{"formula": "tetragonal Tl3La5", "sg": "I4/mcm", "xc": "GGA-PBE", "computed band gap [eV]": 0.00}
{"formula": "orthorhombic La2MoO12Te3", "sg": "Pnma", "xc": "HSE", "computed least direct gap [eV]": 4.30}
{"formula": "Be-doped BAs (10^19.1 cm⁻³) grown at 900 °C with an anion share of 0.5", "xc": "r2SCAN", "remark": "an upper limit", "log10 of the compensating charge per cm³": 12}
{"formula": "rhombohedral Hf4CS", "sg": "R3m", "xc": "r²SCAN", "formation energy [eV/atom]": -0.97}
{"formula": "tetragonal SnMg3SrSbF", "sg": "P4/nmm", "xc": "r²SCAN", "volume [Å³/atom]": 24.5}
{"formula": "Cu2Al", "sg": "Cmcm", "xc": "r²SCAN", "net magnetic moment [μB/atom]": 0.00}
{"formula": "tetragonal TaO2F", "sg": "P4/mmm", "xc": "r2SCAN+rVV10", "formation energy [eV/atom]": -3.13}
{"formula": "alpha-V2Zn2O7", "xc": "r²SCAN", "density [g/cm³]": 3.95, "energy above competing phases [meV/atom]": -20, "cohesive energy [eV/atom]": 5.17}
{"formula": "triclinic Mo12Ru6SnSe24", "sg": "P-1", "xc": "r2SCAN+rVV10", "energy above competing phases [meV/atom]": 47, "states at Fermi level [per eV per atom]": 0.26}
{"formula": "cubic Ru3LaC", "sg": "Pm-3m", "xc": "r²SCAN", "volume [Å³/atom]": 14.9}
{"formula": "triclinic WS3Cl", "sg": "P-1", "xc": "r2SCAN+D4", "density [g/cm³]": 5.01, "energy above competing phases [meV/atom]": 165}
{"formula": "Si(111) with mixed Cl/H/SiH3 termination (1/3 ML each) under +0.7% strain", "xc": "GGA-PBEsol", "grafting energy [eV per site]": -0.264}
{"formula": "cubic Ta3Ce", "sg": "Pm-3m", "xc": "GGA-PBE", "volume [Å³/atom]": 20.8}
{"formula": "tetragonal OsMg", "sg": "P4/nmm", "xc": "GGA-PBE", "formation energy [eV/atom]": 0.06}
{"formula": "Ba5Pd4As4", "sg": "Immm", "case": "(010) surface", "xc": "r²SCAN", "surface energy [J/m2]": 0.31}
{"formula": "Si: silicon with 1 N and 2 Si added, structure 55ac65", "xc": "PBEsol", "energy from the start [eV]": 1.48}